Relaxed structures from a DFT study of these cases, among others:
- the reaction O(surface) + H2S(g) → S(surface) + H2O(g) on initially bare tetragonal SrTiO3(001), TiO2-ended, after replacing 0.8 O per nm² by S
- the reaction O(surface) + 1/2 S2(g) → S(surface) + 1/2 O2(g) on initially bare tetragonal SrTiO3(001), TiO2-ended, after replacing 0.8 O per nm² by S
- the reaction O(surface) + H2S(g) → S(surface) + H2O(g) on initially bare tetragonal SrTiO3(001), TiO2-ended, after replacing 2.5 O per nm² by S
- the reaction O(surface) + 1/2 S2(g) → S(surface) + 1/2 O2(g) on initially bare tetragonal SrTiO3(001), TiO2-ended, after replacing 2.5 O per nm² by S
- the reaction O(surface) + H2S(g) → S(surface) + H2O(g) on initially bare tetragonal SrTiO3(001), TiO2-ended, after replacing 5.0 O per nm² by S
- the reaction O(surface) + 1/2 S2(g) → S(surface) + 1/2 O2(g) on initially bare tetragonal SrTiO3(001), TiO2-ended, after replacing 5.0 O per nm² by S
- the reaction O(surface) + H2S(g) → S(surface) + H2O(g) on initially bare tetragonal SrTiO3(001), TiO2-ended, after replacing 7.4 O per nm² by S
- the reaction O(surface) + 1/2 S2(g) → S(surface) + 1/2 O2(g) on initially bare tetragonal SrTiO3(001), TiO2-ended, after replacing 7.4 O per nm² by S

They can include metastable forms and reference structures, such as a clean host or a free molecule. Learned potentials proposed many of the starting structures, and made any amorphous part.

The surface at one coverage (O63SSr16Ti24), relaxed in r2SCAN+rVV10 with the first 40 atoms held:
104
Lattice="11.0046 0 0 0 11.0046 0 0 0 27" pbc="T T F"
O 1.368 1.44 2.019
O 4.113 1.425 2.011
O 6.871 1.44 2.019
O 9.615 1.425 2.011
O 1.376 4.192 2.007
O 4.133 4.176 2
O 6.878 4.192 2.007
O 9.636 4.176 2
O 1.368 6.943 2.019
O 4.113 6.928 2.011
O 6.871 6.943 2.019
O 9.615 6.928 2.011
O 1.376 9.694 2.007
O 4.133 9.679 2
O 6.878 9.694 2.007
O 9.636 9.679 2
Ti 2.747 2.672 2.094
Ti 8.249 2.672 2.094
Ti 5.495 5.42 2.092
Ti 10.997 5.42 2.092
Ti 2.747 8.175 2.094
Ti 8.249 8.175 2.094
Ti 5.495 10.922 2.092
Ti 10.997 10.922 2.092
Sr -0.001 2.709 3.84
Sr 5.502 2.709 3.84
Sr 2.739 5.46 3.839
Sr 8.241 5.46 3.839
Sr -0.001 8.211 3.84
Sr 5.502 8.211 3.84
Sr 2.739 10.963 3.839
Sr 8.241 10.963 3.839
O 5.492 0.015 3.94
O 10.994 0.015 3.94
O 2.755 2.787 3.94
O 8.258 2.787 3.94
O 5.492 5.518 3.94
O 10.994 5.518 3.94
O 2.755 8.29 3.94
O 8.258 8.29 3.94
O 1.452 1.324 5.83
O 6.953 1.323 5.867
O 4.203 1.49 5.916
O 9.707 1.498 5.914
Ti 2.745 2.667 5.917
Ti 8.259 2.678 5.892
O 1.281 4.077 5.915
O 6.775 4.077 5.864
O 9.53 4.248 5.9
Ti 5.492 5.423 5.888
Ti 10.993 5.429 5.892
O 1.456 6.824 5.867
O 6.96 6.823 5.889
O 4.216 6.989 5.866
O 9.71 7.007 5.863
Ti 2.759 8.172 5.887
Ti 8.255 8.174 5.888
O 1.291 9.578 5.914
O 6.796 9.571 5.868
O 4.038 9.743 5.905
Ti 0.004 10.939 5.92
Ti 5.504 10.926 5.887
O 4.025 4.234 5.951
O 9.551 9.757 5.957
O 8.177 2.809 7.824
O 10.956 5.586 7.825
O 2.769 8.22 7.827
O 5.547 11.002 7.828
O 0.094 0.121 7.884
O 2.636 2.669 7.891
Sr 5.53 2.716 7.911
Sr 10.995 2.731 7.945
Sr 2.748 5.48 7.919
O 5.504 5.536 7.85
Sr 8.262 5.46 7.927
Sr 0.001 8.203 7.917
Sr 5.495 8.224 7.921
O 8.232 8.259 7.851
Sr 2.773 10.954 7.903
Sr 8.241 10.966 7.925
O 9.537 1.384 9.629
O 1.373 4.237 9.641
O 4.128 1.409 9.657
Ti 8.251 2.658 9.677
Ti 2.898 2.772 9.75
O 9.634 4.152 9.741
Ti 0.008 5.424 9.677
Ti 5.564 5.488 9.692
Ti 2.747 8.166 9.679
Ti 8.255 8.179 9.693
O 1.363 9.647 9.653
O 4.125 9.67 9.741
Ti 5.508 10.924 9.678
Ti 10.981 10.857 9.742
O 6.839 1.444 9.783
O 4.12 4.16 9.808
O 6.854 4.204 9.782
O 1.345 6.946 9.779
O 4.094 6.904 9.777
O 6.83 6.935 9.795
O 9.573 6.918 9.784
O 9.61 9.641 9.804
O 6.875 9.682 9.777
S 1.258 1.503 10.892

The surface at one coverage (O61S3Sr16Ti24), relaxed in r2SCAN+rVV10 with the first 40 atoms held:
104
Lattice="11.0046 0 0 0 11.0046 0 0 0 27" pbc="T T F"
O 1.368 1.44 2.019
O 4.113 1.425 2.011
O 6.871 1.44 2.019
O 9.615 1.425 2.011
O 1.376 4.192 2.007
O 4.133 4.176 2
O 6.878 4.192 2.007
O 9.636 4.176 2
O 1.368 6.943 2.019
O 4.113 6.928 2.011
O 6.871 6.943 2.019
O 9.615 6.928 2.011
O 1.376 9.694 2.007
O 4.133 9.679 2
O 6.878 9.694 2.007
O 9.636 9.679 2
Ti 2.747 2.672 2.094
Ti 8.249 2.672 2.094
Ti 5.495 5.42 2.092
Ti 10.997 5.42 2.092
Ti 2.747 8.175 2.094
Ti 8.249 8.175 2.094
Ti 5.495 10.922 2.092
Ti 10.997 10.922 2.092
Sr -0.001 2.709 3.84
Sr 5.502 2.709 3.84
Sr 2.739 5.46 3.839
Sr 8.241 5.46 3.839
Sr -0.001 8.211 3.84
Sr 5.502 8.211 3.84
Sr 2.739 10.963 3.839
Sr 8.241 10.963 3.839
O 5.492 0.015 3.94
O 10.994 0.015 3.94
O 2.755 2.787 3.94
O 8.258 2.787 3.94
O 5.492 5.518 3.94
O 10.994 5.518 3.94
O 2.755 8.29 3.94
O 8.258 8.29 3.94
O 4.053 4.238 5.79
O 9.492 9.721 5.801
O 6.969 1.329 5.908
O 4.228 1.453 5.896
O 9.707 1.506 5.876
Ti 8.266 2.683 5.891
O 9.532 4.247 5.894
Ti 5.475 5.439 5.867
Ti 10.975 5.447 5.902
O 1.451 6.824 5.917
O 4.188 6.974 5.92
O 9.696 6.992 5.886
Ti 2.707 8.209 5.891
Ti 8.301 8.25 5.893
O 1.314 9.545 5.89
O 6.795 9.562 5.9
O 4.061 9.721 5.9
Ti 5.49 10.941 5.874
O 1.458 1.319 5.968
Ti 2.767 2.688 5.979
O 1.268 4.09 5.969
O 6.808 4.083 5.956
O 6.936 6.84 6.006
Ti 10.992 10.952 5.994
O 2.921 2.866 7.808
Sr 2.708 5.417 7.835
Sr 8.244 5.467 7.834
Sr 5.434 8.238 7.754
O 10.838 10.859 7.76
O 5.578 10.978 7.834
Sr 8.29 0.022 7.919
Sr 5.474 2.686 7.858
O 8.355 2.729 7.902
Sr 10.991 2.671 7.884
O 5.344 5.397 7.864
O 10.891 5.634 7.87
O 2.756 8.347 7.9
Sr 2.736 10.956 7.888
Sr 0.032 8.286 7.956
O 8.42 8.378 7.95
O 1.453 1.41 9.296
O 6.781 6.893 9.543
O 1.486 6.86 9.639
O 4.163 1.349 9.709
O 6.88 1.485 9.694
O 1.388 4.124 9.658
O 9.64 4.217 9.717
Ti 0.056 5.352 9.7
Ti 5.415 5.422 9.671
Ti 7.946 8.207 9.735
O 4.288 9.597 9.7
Ti 5.465 10.963 9.668
Ti 8.107 2.83 9.751
O 6.896 4.224 9.819
Ti 2.836 8.072 9.756
O 4.148 4.106 9.94
O 4.181 6.847 9.909
O 7.05 9.787 9.92
Ti 2.852 2.721 9.95
S 9.79 7.314 10.695
S 9.664 1.273 10.784
Ti 0.935 0.906 10.898
S 1.415 9.668 10.851
O 2.131 2.112 11.549

The surface at one coverage (O61S3Sr16Ti24), relaxed in r2SCAN+rVV10 with the first 40 atoms held:
104
Lattice="11.0046 0 0 0 11.0046 0 0 0 27" pbc="T T F"
O 1.368 1.44 2.019
O 4.113 1.425 2.011
O 6.871 1.44 2.019
O 9.615 1.425 2.011
O 1.376 4.192 2.007
O 4.133 4.176 2
O 6.878 4.192 2.007
O 9.636 4.176 2
O 1.368 6.943 2.019
O 4.113 6.928 2.011
O 6.871 6.943 2.019
O 9.615 6.928 2.011
O 1.376 9.694 2.007
O 4.133 9.679 2
O 6.878 9.694 2.007
O 9.636 9.679 2
Ti 2.747 2.672 2.094
Ti 8.249 2.672 2.094
Ti 5.495 5.42 2.092
Ti 10.997 5.42 2.092
Ti 2.747 8.175 2.094
Ti 8.249 8.175 2.094
Ti 5.495 10.922 2.092
Ti 10.997 10.922 2.092
Sr -0.001 2.709 3.84
Sr 5.502 2.709 3.84
Sr 2.739 5.46 3.839
Sr 8.241 5.46 3.839
Sr -0.001 8.211 3.84
Sr 5.502 8.211 3.84
Sr 2.739 10.963 3.839
Sr 8.241 10.963 3.839
O 5.492 0.015 3.94
O 10.994 0.015 3.94
O 2.755 2.787 3.94
O 8.258 2.787 3.94
O 5.492 5.518 3.94
O 10.994 5.518 3.94
O 2.755 8.29 3.94
O 8.258 8.29 3.94
O 4.1 6.815 5.783
O 6.921 6.843 5.838
O 4.095 9.71 5.791
O 1.369 1.402 5.911
O 4.116 1.408 5.931
O 6.848 1.381 5.925
O 9.614 1.386 5.882
Ti 2.765 2.689 5.934
Ti 8.254 2.733 5.943
O 1.365 4.143 5.921
O 4.124 4.133 5.934
O 6.849 4.146 5.935
O 9.602 4.162 5.892
Ti 0.055 5.477 5.909
Ti 5.465 5.512 5.876
O 1.334 6.874 5.91
Ti 8.22 8.183 5.873
O 1.344 9.663 5.916
O 6.917 9.688 5.852
Ti 5.52 10.9 5.879
Ti 0.007 10.954 5.908
O 9.618 6.914 5.966
Ti 2.85 8.236 5.982
O 9.623 9.654 5.974
Sr 8.267 0.038 7.715
Sr 8.263 5.436 7.719
O 2.769 8.256 7.729
Sr 5.605 2.742 7.756
Sr 10.85 2.746 7.798
O 8.266 2.753 7.838
Sr 2.81 5.641 7.762
Sr 2.809 10.85 7.764
O 5.405 0.009 7.913
O 10.975 0.109 7.93
O 10.965 5.419 7.931
O 5.405 5.512 7.917
Sr 0.166 8.242 7.855
O 8.199 8.263 7.866
S 2.715 2.754 8.49
O 1.444 6.684 9.6
Ti 8.126 8.255 9.611
O 1.434 9.815 9.599
Ti 5.702 5.593 9.696
Ti 5.699 10.917 9.696
O 6.725 1.394 9.785
O 6.727 4.109 9.776
Ti 10.749 5.609 9.821
O 9.576 6.927 9.799
O 9.565 9.604 9.788
Ti 10.75 10.908 9.816
O 9.763 1.439 9.937
O 9.756 4.079 9.934
O 6.889 6.894 9.966
O 6.879 9.613 9.964
Ti 8.091 2.751 10.116
O 3.991 5.792 10.427
O 3.984 10.711 10.415
Ti 2.452 6.574 11.042
Ti 2.447 9.929 11.038
O 2.708 8.253 11.695
O 8.233 2.756 11.797
Sr 10.557 2.754 11.98
S 0.858 0.201 12.086
S 0.854 5.308 12.091

The surface at one coverage (O58S6Sr16Ti24), relaxed in r2SCAN+rVV10 with the first 40 atoms held:
104
Lattice="11.0046 0 0 0 11.0046 0 0 0 27" pbc="T T F"
O 1.368 1.44 2.019
O 4.113 1.425 2.011
O 6.871 1.44 2.019
O 9.615 1.425 2.011
O 1.376 4.192 2.007
O 4.133 4.176 2
O 6.878 4.192 2.007
O 9.636 4.176 2
O 1.368 6.943 2.019
O 4.113 6.928 2.011
O 6.871 6.943 2.019
O 9.615 6.928 2.011
O 1.376 9.694 2.007
O 4.133 9.679 2
O 6.878 9.694 2.007
O 9.636 9.679 2
Ti 2.747 2.672 2.094
Ti 8.249 2.672 2.094
Ti 5.495 5.42 2.092
Ti 10.997 5.42 2.092
Ti 2.747 8.175 2.094
Ti 8.249 8.175 2.094
Ti 5.495 10.922 2.092
Ti 10.997 10.922 2.092
Sr -0.001 2.709 3.84
Sr 5.502 2.709 3.84
Sr 2.739 5.46 3.839
Sr 8.241 5.46 3.839
Sr -0.001 8.211 3.84
Sr 5.502 8.211 3.84
Sr 2.739 10.963 3.839
Sr 8.241 10.963 3.839
O 5.492 0.015 3.94
O 10.994 0.015 3.94
O 2.755 2.787 3.94
O 8.258 2.787 3.94
O 5.492 5.518 3.94
O 10.994 5.518 3.94
O 2.755 8.29 3.94
O 8.258 8.29 3.94
Ti 8.238 2.747 5.847
O 4.116 6.842 5.804
O 6.935 6.826 5.839
O 4.075 9.74 5.826
O 1.367 1.376 5.919
O 4.115 1.413 5.921
O 6.854 1.367 5.887
O 9.602 1.39 5.879
Ti 2.811 2.739 5.88
O 1.325 4.093 5.896
O 4.08 4.127 5.917
O 6.857 4.096 5.908
Ti 0.073 5.502 5.924
O 1.353 6.849 5.868
O 9.63 6.901 5.915
Ti 8.269 8.209 5.884
O 1.306 9.652 5.887
O 6.885 9.66 5.882
Ti 5.524 10.916 5.895
Ti 0.033 10.99 5.908
O 9.565 4.132 5.972
Ti 5.508 5.579 5.976
Ti 2.847 8.26 5.966
O 9.592 9.653 5.99
Sr 5.578 2.784 7.732
Sr 10.91 2.76 7.732
O 2.675 8.304 7.698
Sr 8.242 10.97 7.73
Sr 8.251 5.517 7.764
Sr 2.821 5.722 7.759
Sr 2.754 10.838 7.79
O 8.17 2.591 7.896
O 5.468 5.406 7.868
O 0.038 5.45 7.901
Sr 0.157 8.232 7.924
O 8.269 8.171 7.882
O 5.463 0.12 7.961
O 10.993 0.156 7.955
S 2.738 2.762 8.488
O 6.922 4.192 9.619
Ti 8.294 2.92 9.69
O 9.668 4.076 9.66
O 4.022 6.589 9.708
O 1.434 6.672 9.717
Ti 8.193 8.208 9.654
O 1.275 9.685 9.652
Ti 5.565 10.758 9.742
Ti 10.908 5.614 9.822
Ti 5.665 5.666 9.833
O 9.554 9.602 9.8
Ti 10.67 10.977 9.821
O 9.479 1.357 9.854
O 9.649 6.905 9.881
O 6.9 9.598 9.87
O 6.938 6.897 10.046
O 3.792 10.651 10.338
S 6.266 1.645 10.712
Ti 2.769 6.307 11.022
Ti 2.273 9.876 11.068
Sr 3.256 2.425 11.303
S 1.175 4.561 11.568
S 4.639 4.881 11.826
S 0.96 0.555 11.866
S 2.639 8.101 12.464

The surface at one coverage (O55S9Sr16Ti24), relaxed in r2SCAN+rVV10 with the first 40 atoms held:
104
Lattice="11.0046 0 0 0 11.0046 0 0 0 27" pbc="T T F"
O 1.368 1.44 2.019
O 4.113 1.425 2.011
O 6.871 1.44 2.019
O 9.615 1.425 2.011
O 1.376 4.192 2.007
O 4.133 4.176 2
O 6.878 4.192 2.007
O 9.636 4.176 2
O 1.368 6.943 2.019
O 4.113 6.928 2.011
O 6.871 6.943 2.019
O 9.615 6.928 2.011
O 1.376 9.694 2.007
O 4.133 9.679 2
O 6.878 9.694 2.007
O 9.636 9.679 2
Ti 2.747 2.672 2.094
Ti 8.249 2.672 2.094
Ti 5.495 5.42 2.092
Ti 10.997 5.42 2.092
Ti 2.747 8.175 2.094
Ti 8.249 8.175 2.094
Ti 5.495 10.922 2.092
Ti 10.997 10.922 2.092
Sr -0.001 2.709 3.84
Sr 5.502 2.709 3.84
Sr 2.739 5.46 3.839
Sr 8.241 5.46 3.839
Sr -0.001 8.211 3.84
Sr 5.502 8.211 3.84
Sr 2.739 10.963 3.839
Sr 8.241 10.963 3.839
O 5.492 0.015 3.94
O 10.994 0.015 3.94
O 2.755 2.787 3.94
O 8.258 2.787 3.94
O 5.492 5.518 3.94
O 10.994 5.518 3.94
O 2.755 8.29 3.94
O 8.258 8.29 3.94
O 1.332 6.892 5.746
Ti 8.21 2.801 5.85
O 1.31 4.063 5.776
O 4.142 4.064 5.816
O 6.893 4.105 5.823
O 4.18 6.958 5.799
Ti 0.02 0.01 5.912
O 1.401 1.359 5.88
O 9.624 1.411 5.942
Ti 2.741 2.836 5.917
O 9.605 4.148 5.883
Ti 0.04 5.479 5.902
O 6.913 6.912 5.912
Ti 2.727 8.115 5.882
Ti 8.236 8.233 5.942
O 6.863 9.678 5.933
O 9.648 9.676 5.866
Ti 5.45 10.982 5.893
O 4.149 1.376 5.954
Ti 5.412 5.487 6.001
O 9.65 6.894 5.956
O 1.397 9.609 5.959
O 4.132 9.639 5.983
O 6.883 1.395 6.069
Sr 10.91 2.752 7.694
O 5.617 5.394 7.741
Sr 10.899 8.366 7.723
Sr 2.764 10.961 7.703
Sr 8.281 10.981 7.736
Sr 5.511 2.876 7.842
Sr 8.194 5.584 7.776
Sr 5.534 8.147 7.833
O 8.33 8.395 7.849
O 0.018 0.044 7.894
O 0.046 5.35 7.851
O 8.28 3.02 7.974
O 5.387 10.952 8.096
S 2.674 2.841 8.384
S 2.661 7.777 8.35
O 6.961 6.997 9.482
O 9.533 1.307 9.647
Ti 0.085 5.692 9.644
O 9.81 6.94 9.585
O 1.684 10.366 9.75
O 6.802 1.589 9.769
Ti 8.25 2.702 9.751
Ti 10.849 0.004 9.864
O 9.902 9.518 9.937
O 7.248 9.827 9.876
Ti 5.799 10.956 9.869
Ti 8.378 8.302 9.953
O 7.415 4.354 10.269
O 1.723 5.827 10.466
S 10.369 3.825 10.647
Ti 2.963 7.214 10.7
S 4.536 9.05 10.697
Ti 6.72 5.925 10.878
Sr 2.353 3.437 11.202
S 4.194 1.1 11.268
Ti 2.476 10.433 11.323
S 4.502 5.613 11.563
S 0.73 0.808 12.006
S 8.033 7.324 12.093
S 1.755 8.354 12.225

The surface at one coverage (O55S9Sr16Ti24), relaxed in r2SCAN+rVV10 with the first 40 atoms held:
104
Lattice="11.0046 0 0 0 11.0046 0 0 0 27" pbc="T T F"
O 1.368 1.44 2.019
O 4.113 1.425 2.011
O 6.871 1.44 2.019
O 9.615 1.425 2.011
O 1.376 4.192 2.007
O 4.133 4.176 2
O 6.878 4.192 2.007
O 9.636 4.176 2
O 1.368 6.943 2.019
O 4.113 6.928 2.011
O 6.871 6.943 2.019
O 9.615 6.928 2.011
O 1.376 9.694 2.007
O 4.133 9.679 2
O 6.878 9.694 2.007
O 9.636 9.679 2
Ti 2.747 2.672 2.094
Ti 8.249 2.672 2.094
Ti 5.495 5.42 2.092
Ti 10.997 5.42 2.092
Ti 2.747 8.175 2.094
Ti 8.249 8.175 2.094
Ti 5.495 10.922 2.092
Ti 10.997 10.922 2.092
Sr -0.001 2.709 3.84
Sr 5.502 2.709 3.84
Sr 2.739 5.46 3.839
Sr 8.241 5.46 3.839
Sr -0.001 8.211 3.84
Sr 5.502 8.211 3.84
Sr 2.739 10.963 3.839
Sr 8.241 10.963 3.839
O 5.492 0.015 3.94
O 10.994 0.015 3.94
O 2.755 2.787 3.94
O 8.258 2.787 3.94
O 5.492 5.518 3.94
O 10.994 5.518 3.94
O 2.755 8.29 3.94
O 8.258 8.29 3.94
Ti 5.482 5.523 5.847
O 1.412 6.817 5.804
O 6.976 6.796 5.817
O 4.172 6.862 5.817
O 4.047 9.743 5.797
O 6.881 1.349 5.947
O 1.409 1.374 5.909
O 4.142 1.447 5.912
O 9.607 1.435 5.928
Ti 2.752 2.708 5.882
Ti 8.236 2.75 5.861
O 1.341 4.08 5.857
O 6.828 4.096 5.898
Ti 0.092 5.524 5.928
O 9.681 6.929 5.937
O 1.295 9.632 5.883
O 6.868 9.639 5.873
Ti 5.503 10.88 5.906
Ti 10.997 10.921 5.93
O 9.564 4.146 5.967
O 4.115 4.185 5.976
Ti 2.843 8.233 5.957
Ti 8.222 8.175 5.954
O 9.579 9.695 5.968
Sr 5.529 2.668 7.719
Sr 10.937 2.744 7.678
O 2.63 8.23 7.678
Sr 8.225 10.996 7.749
Sr 8.404 5.506 7.76
Sr 2.764 5.722 7.847
Sr 2.744 10.859 7.76
O 0.007 0.123 7.933
O 0.137 5.483 7.866
O 8.278 8.189 7.899
O 5.343 10.998 7.931
O 8.08 2.777 7.992
Sr 0.164 8.205 7.975
S 5.596 5.582 8.435
S 2.691 2.807 8.478
O 9.872 3.955 9.578
O 1.431 9.757 9.588
O 9.623 6.802 9.729
Ti 8.274 8.374 9.749
O 7.147 9.855 9.706
Ti 5.454 10.554 9.708
O 9.483 1.262 9.801
Ti 8.432 2.734 9.79
O 1.504 6.575 9.813
Ti 10.836 5.534 9.864
Ti 10.848 10.916 9.855
O 9.784 9.489 9.972
S 4.38 8.443 10.307
O 3.757 0.198 10.417
S 6.271 1.705 10.473
Ti 6.018 6.058 10.651
O 7.169 7.435 10.826
Ti 2.541 9.879 10.974
S 7.51 4.507 11.21
Sr 3.335 2.465 11.276
Ti 2.192 6.521 11.495
S 1.004 0.666 11.74
S 4.159 5.292 11.879
S 0.66 4.944 12.043
S 1.863 8.402 12.695

The surface at one coverage (O52S12Sr16Ti24), relaxed in r2SCAN+rVV10 with the first 40 atoms held:
104
Lattice="11.0046 0 0 0 11.0046 0 0 0 27" pbc="T T F"
O 1.368 1.44 2.019
O 4.113 1.425 2.011
O 6.871 1.44 2.019
O 9.615 1.425 2.011
O 1.376 4.192 2.007
O 4.133 4.176 2
O 6.878 4.192 2.007
O 9.636 4.176 2
O 1.368 6.943 2.019
O 4.113 6.928 2.011
O 6.871 6.943 2.019
O 9.615 6.928 2.011
O 1.376 9.694 2.007
O 4.133 9.679 2
O 6.878 9.694 2.007
O 9.636 9.679 2
Ti 2.747 2.672 2.094
Ti 8.249 2.672 2.094
Ti 5.495 5.42 2.092
Ti 10.997 5.42 2.092
Ti 2.747 8.175 2.094
Ti 8.249 8.175 2.094
Ti 5.495 10.922 2.092
Ti 10.997 10.922 2.092
Sr -0.001 2.709 3.84
Sr 5.502 2.709 3.84
Sr 2.739 5.46 3.839
Sr 8.241 5.46 3.839
Sr -0.001 8.211 3.84
Sr 5.502 8.211 3.84
Sr 2.739 10.963 3.839
Sr 8.241 10.963 3.839
O 5.492 0.015 3.94
O 10.994 0.015 3.94
O 2.755 2.787 3.94
O 8.258 2.787 3.94
O 5.492 5.518 3.94
O 10.994 5.518 3.94
O 2.755 8.29 3.94
O 8.258 8.29 3.94
O 9.639 1.469 5.709
O 4.125 6.874 5.658
O 6.849 9.638 5.734
O 4.083 1.389 5.788
O 6.852 4.167 5.784
O 6.909 6.861 5.784
O 9.608 6.922 5.787
O 1.372 9.675 5.808
O 4.08 9.673 5.803
O 1.364 1.395 5.909
Ti 2.794 2.583 5.904
Ti 8.276 2.677 5.875
O 1.245 4.107 5.862
Ti 10.989 5.399 5.899
Ti 5.615 5.548 5.879
Ti 8.28 8.138 5.938
Ti 2.947 8.199 5.892
Ti 5.55 10.82 5.95
Ti 0.053 10.907 5.875
O 9.558 4.208 5.965
O 6.823 1.404 6.202
O 4.043 4.167 6.234
O 1.339 6.911 6.221
O 9.562 9.685 6.19
Sr 10.828 2.576 7.717
O 10.987 0.141 7.786
O 8.34 2.764 7.804
O 5.55 5.664 7.816
O 2.93 8.273 7.82
Sr 7.936 5.135 8.02
Ti 4.195 4.394 8.092
Ti 1.39 7.221 8.105
Sr 2.348 10.627 8.062
Ti 6.892 1.666 8.191
Ti 9.571 9.993 8.183
O 8.279 0.128 8.403
S 7.973 8.085 8.399
O 0.189 8.452 8.43
S 5.294 10.739 8.421
O 5.632 2.92 8.454
S 2.637 2.53 8.564
S 10.814 5.418 8.577
O 2.94 5.612 8.552
Sr 4.732 7.479 9.317
O 9.805 9.973 10.247
O 7.132 1.623 10.28
O 7.973 4.272 10.467
Sr 1.804 4.583 10.492
Sr 10.034 7.569 10.547
O 1.477 10.766 10.496
Sr 4.707 1.821 10.586
Sr 7.292 10.135 10.643
S 10.65 2.433 10.739
S 1.987 7.463 10.818
S 4.676 4.753 10.901
Ti 10.686 0.101 11.332
Ti 8.31 2.498 11.322
Ti 6.855 5.056 11.607
Ti 2.244 9.626 11.618
S 7.308 7.26 11.749
S 4.435 10.112 11.814
S 8.825 0.623 12.7
S 7.239 3.488 13.185
S 0.619 9.918 13.16

The surface at one coverage (O46S18Sr16Ti24), relaxed in r2SCAN+rVV10 with the first 40 atoms held:
104
Lattice="11.0046 0 0 0 11.0046 0 0 0 27" pbc="T T F"
O 1.368 1.44 2.019
O 4.113 1.425 2.011
O 6.871 1.44 2.019
O 9.615 1.425 2.011
O 1.376 4.192 2.007
O 4.133 4.176 2
O 6.878 4.192 2.007
O 9.636 4.176 2
O 1.368 6.943 2.019
O 4.113 6.928 2.011
O 6.871 6.943 2.019
O 9.615 6.928 2.011
O 1.376 9.694 2.007
O 4.133 9.679 2
O 6.878 9.694 2.007
O 9.636 9.679 2
Ti 2.747 2.672 2.094
Ti 8.249 2.672 2.094
Ti 5.495 5.42 2.092
Ti 10.997 5.42 2.092
Ti 2.747 8.175 2.094
Ti 8.249 8.175 2.094
Ti 5.495 10.922 2.092
Ti 10.997 10.922 2.092
Sr -0.001 2.709 3.84
Sr 5.502 2.709 3.84
Sr 2.739 5.46 3.839
Sr 8.241 5.46 3.839
Sr -0.001 8.211 3.84
Sr 5.502 8.211 3.84
Sr 2.739 10.963 3.839
Sr 8.241 10.963 3.839
O 5.492 0.015 3.94
O 10.994 0.015 3.94
O 2.755 2.787 3.94
O 8.258 2.787 3.94
O 5.492 5.518 3.94
O 10.994 5.518 3.94
O 2.755 8.29 3.94
O 8.258 8.29 3.94
O 6.905 4.178 5.705
O 9.57 6.866 5.727
O 4.029 1.36 5.755
O 9.555 1.359 5.815
O 9.691 4.074 5.788
O 1.428 4.21 5.759
O 4.066 6.856 5.817
O 6.765 6.975 5.828
O 1.391 9.7 5.758
O 6.877 9.707 5.78
O 1.287 1.453 5.878
Ti 8.403 2.767 5.908
Ti 0.039 5.333 5.923
Ti 5.682 5.466 5.898
Ti 8.291 8.075 5.935
Ti 2.849 8.227 5.859
O 4.173 9.569 5.865
Ti 5.525 10.852 5.924
Ti 0.11 10.986 5.902
Ti 2.749 2.587 5.956
O 1.289 6.937 6.243
O 6.762 1.479 6.256
O 4.171 4.076 6.344
O 9.594 9.607 6.289
O 0.056 0.017 7.806
O 8.257 2.903 7.842
O 2.784 8.351 7.766
O 5.662 5.523 7.851
Sr 5.174 7.926 7.994
Ti 6.818 1.684 8.087
Ti 1.467 7.061 8.116
Ti 4.386 4.17 8.164
Ti 9.672 9.774 8.158
S 10.786 5.315 8.357
S 8.069 8.03 8.378
S 5.326 10.888 8.398
Sr 10.605 2.3 8.478
S 2.608 2.604 8.494
Sr 2.373 10.601 8.457
O 5.662 2.951 8.798
Sr 7.798 5.058 9.059
S 8.447 0.316 9.378
S 3.049 5.908 9.431
S 0.266 8.506 9.447
S 0.85 0.516 10.943
S 4.1 9.621 11.129
S 9.948 3.252 11.243
Sr 4.426 2.111 11.287
S 5.799 4.83 11.3
Sr 0.295 5.912 11.278
S 8.654 6.943 11.407
Sr 7.173 9.542 11.67
Ti 2.173 10.122 12.233
Sr 3.792 6.722 12.343
S 2.226 3.967 12.439
S 6.974 1.326 12.604
Ti 0.877 2.163 12.664
Ti 7.255 5.814 12.751
S 1.338 8.194 12.978
Ti 8.618 2.818 13.06
O 8.039 4.413 13.646
S 2.576 0.808 13.682
S 6.169 7.484 13.757
S 10.324 1.995 14.339
